DFT results

TiGeO4 in Cmmm, #65 / a fit to the RPA's screening (on r²SCAN's bands) / range-separation parameter of the model dielectric function 1.47 Å⁻¹
half-Heusler LiZnAs in F-43m / a fit to the RPA's screening (on r²SCAN's bands) / range-separation parameter of the model dielectric function 1.21 Å⁻¹
Ba2OTe in P4/nmm / a fit to the RPA's screening (on r²SCAN's bands) / range-separation parameter of the model dielectric function 1.19 Å⁻¹
Ga2BaSiS6 in P1, #1 / a fit to the RPA's screening (on r²SCAN's bands) / range-separation parameter of the model dielectric function 1.27 Å⁻¹
hafnium disulfide in P-3m1, #164 / a fit to the RPA's screening (on r²SCAN's bands) / range-separation parameter of the model dielectric function 1.27 Å⁻¹
Cu2ZnSiTe3S in Cm / a fit to the RPA's screening (on r²SCAN's bands) / range-separation parameter of the model dielectric function 1.21 Å⁻¹
LaY3S6 (lanthanum yttrium sulfide) in R-3, #148 / a fit to the RPA's screening (on r²SCAN's bands) / range-separation parameter of the model dielectric function 1.24 Å⁻¹
Ca3GeN3 in R-3, #148 / a fit to the RPA's screening (on r²SCAN's bands) / range-separation parameter of the model dielectric function 1.30 Å⁻¹
YSbSe3 in P2_1/m, #11 / a fit to the RPA's screening (on r²SCAN's bands) / range-separation parameter of the model dielectric function 1.20 Å⁻¹
thallium vanadium sulfide in I-43m, #217 / a fit to the RPA's screening (on r²SCAN's bands) / range-separation parameter of the model dielectric function 1.19 Å⁻¹
6H-barium titanate / a fit to the RPA's screening (on r²SCAN's bands) / range-separation parameter of the model dielectric function 1.42 Å⁻¹
Lu2Ge2O7 in C2/m / a fit to the RPA's screening (on r²SCAN's bands) / range-separation parameter of the model dielectric function 1.42 Å⁻¹